Simulation summary

At the RPBE//rev-vdW-DF2 level, CH3CHI adsorbed on Ru(0001) (remark: the same calculation in rev-vdW-DF2 missed its lab check) shows a formation energy (gas-phase references: CH4, HI, H2) of 3.33 eV. According to r2SCAN+rVV10//rev-vdW-DF2, CH2CHCHC on Mo(110) (remark: the same calculation in rev-vdW-DF2 missed its lab check) has a formation energy relative to CH4(g) and H2(g) of 2.82 eV. At the HSE06 (relaxed in HSE06) level, substitutional N at the O site in amorphous InGaZnO4 quenched at 270 K/ps (at an O site originally bonded to Ga at 1.88 Å, In at 2.08 Å, Zn at 2.28 Å, In at 2.36 Å, Fermi level at the conduction band minimum, against ½N2 and ½O2) (remark: a learned potential made the glass; not checked against measurements, and a related check on crystals missed; one site in one model; includes a lasting rearrangement of the glass) shows a defect formation energy, q = +1 of 5.92 eV. At the rev-vdW-DF2 level, RhCl2 adsorbed on Rh(211) precovered with 3.7 Cl per nm² (1.07 nm² cell) (remark: this method missed its lab check on clean surfaces) shows a reaction energy of formation from solid rhodium, gaseous HCl and gaseous H2 of -1.90 eV and an adsorption energy difference from the bare surface (positive if weaker) of 0.52 eV.